First-principles data

## WSi2 (space group I4/mmm), Y on W's site, rich limits set by the pure elements or spontaneous vacancies, ignoring other compounds
RPBE on r²SCAN geometries results
remark: not checked against measurements; may not be converged with the cell's size
heat of solution of bulk yttrium at the W-rich limit: 2.54 eV
heat of solution of bulk yttrium at the Si-rich limit: 1.63 eV

## the gas-phase ion-pair formation e⁻ + SnF4(AsH3) → SnF4⁻ + AsH3⁺ + e⁻
CCSD(T)//ωB97X-D3(BJ) results
remark: not checked against measurements
thermodynamic threshold energy at 0 K: 7.75 eV

## baddeleyite-type HfO₂, Si_Hf-Ti_Hf, charge -1, C1 symmetry, local vibrational mode: the highest of 3, mainly a stretch of O-Si
RPBE at r²SCAN's lattice results
remark: its lab check passed, but had no case like this
harmonic vibrational frequency: 841 cm^-1

## reaction Ni(acac)2(g) + 2 SiH2Cl2(g) → NiSi(s) + 2 Hacac(g) + SiCl2(g) + 2 HCl(g), Hacac: acetylacetone (enol), acac: acetylacetonate
optB88-vdW//rev-vdW-DF2 results
remark: this method missed its lab check, putting depositions too far uphill
reaction energy from total electronic energies: 1.67 eV
free energy of reaction, ΔG_r, at 200 °C and a partial pressure of 1 bar for each gas: 0.19 eV
free energy of reaction, ΔG_r, at 300 °C and a partial pressure of 1 bar for each gas: -0.11 eV
free energy of reaction, ΔG_r, at 400 °C and a partial pressure of 1 bar for each gas: -0.41 eV

## zinc at the coincidence-lattice interface of molybdenum (110) with the oxygen-terminated (0001) face of α-quartz SiO₂, substituting on the most compressed Mo site, one solute atom per 1.19 nm², matched at 17:6 surface cells, rotated by 4.7°, SiO₂ strained by -0.9% and -4.3%
r2SCAN results
remark: not checked against measurements; an idealized interface, with no sites tried inside the SiO2; the partner has distorted
solute segregation energy, referenced to a substitutional site in bulk Mo (negative values favour segregation): -0.35 eV

## MgO, Niᵢ, lowest-energy structure on the migration pathway
PBEsol results
remark: a rival form or path lies close; the supercell may bias an open shell's anisotropy; not checked against measurements
lowest of the three principal elastic dipole components, charge +2, Fermi level pinned to the VBM (positive = lattice dilation): 22.4 eV
second-largest principal value of the elastic dipole tensor P_ij at q = +2 with the Fermi level at the valence band edge (positive sign for expansion): 23.3 eV
largest elastic dipole eigenvalue at charge +2, Fermi energy at the valence-band maximum (positive if the lattice expands): 24.3 eV

## hydroxylated (001) surface of monoclinic ZrO₂ with 7.5 bridging OH groups per nm², C atom (in C9H24N3Zr; bonded to 3 H and N; one of 3 alike) of the adsorbed product of the step O-H* + Zr(NEtMe)4 → O-Zr(NEtMe)3* + HNEtMe, areal coverage of 0.93 per square nanometer
HSE06 ΔSCF on r²SCAN+rVV10 geometries results
remark: not checked against measurements; the product may have lower forms
C 1s BE shift relative to the average over 4 C atoms with 3 H and one N neighbor in free Zr(NEtMe)4 molecules: -0.61 eV

## the reaction IrCp(CO)2* + H* → Ir(CO)2* + CpH* on Ir(211) precovered with 5.5 H per nm², 1.82 nm² cell
r²SCAN+rVV10//rev-vdW-DF2 results
remark: the same calculation in rev-vdW-DF2 missed its lab check on clean surfaces' barriers; the clean surface's value is doubtful; the barrier may be too low, as DFT didn't follow the whole path; only an estimate, as no saddle converged; the clean surface's cell may differ in width
ΔE_a,app (covered − clean), with gas-phase reference states: 1.63 eV